First-principles data

With DFT (PBE), we obtain for the niobium nickel silicide NbNiSi in F-43m a volume of 15 Å³ per atom.